Q: What does transition-state theory on rev-vdW-DF2//r2SCAN+rVV10 give for the reaction [C12H28NSi]* + Ru(EtCp)2 → EtCp* + [C12H28NSi]Ru(EtCp)* (Ru(EtCp)2 = bis(ethylcyclopentadienyl)ruthenium) at a full inhibitor layer of (dimethylamino)dimethyl(octyl)silane (bound by SiMe2(nOct)(NMe2) → SiC12H28N* + ½ H2; 1.9 per nm²) on pristine Ru(0001) (1.57 nm² cell, gas at 10 Pa) (remark: not checked against measurements; from a constrained structure, not a true saddle; with estimated vibrations)?
A: The log10 of the rate constant of the reaction from the adsorbed state in s⁻¹ (250 °C) is -29.3.

Q: What does transition-state theory on HSE06-D3(BJ)//r2SCAN+rVV10 give for the reaction F* + Hf(OtBu)4 → OtBu* + HfF(OtBu)3 (Hf(OtBu)4 = tetrakis(tert-butoxo)hafnium) on a-Si3N4 with 4.3 F/nm² and 4.3 NH/nm² (1.16 nm² cell, gas at 10 Pa) (remark: r2SCAN+rVV10 missed its lab check on sticking probabilities; crowded by its periodic images; its edge-sharing tetrahedra may be unusually reactive; one patch of a glass that a learned potential made; the slab has a lower form; with estimated vibrations)?
A: The log10 of the rate constant of the reaction from the adsorbed state in s⁻¹ (250 °C) is -1.3.

Task: estimate the transition-state theory on rev-vdW-DF2//r2SCAN+rVV10 result for the reaction [C4H9S]* + Hf(NEtMe)4 → NEtMe* + [C4H9S]Hf(NEtMe)3 (Hf(NEtMe)4 = tetrakis(ethylmethylamido)hafnium) at a full inhibitor layer of butanethiol (bound by BuSH → C4H9S* + ½ H2; 6.1 per nm²) on bare W(110) (1.48 nm² cell, gas at 10 Pa) (remark: not checked against measurements; an inhibitor lifts off the surface, over an unknown barrier; from a constrained structure, not a true saddle; with estimated vibrations).
Answer: log10 of the rate constant of the reaction from the adsorbed state in s⁻¹ (250 °C) -83.0

Task: estimate the transition-state theory on ωB97M-V//r2SCAN+rVV10 result for the reaction Mo(C6H6)(C6H6·H)* + H2 → MoH(C6H6)(C6H6·H)* + H* (with that H on an atom that held the fragment) on amorphous Ta2O5 with 4.7 OH per nm², carrying the product of O-H* + Mo(C6H6)2 → O-Mo(C6H6)(C6H6·H)* (1.27 nm² cell, gas at 10 Pa) (remark: not checked against measurements; a lower path may exist; one patch of a glass that a learned potential made; the slab has a lower form; with estimated vibrations).
Answer: log10 of the rate constant of the reaction from the adsorbed state in s⁻¹ (250 °C) -1.2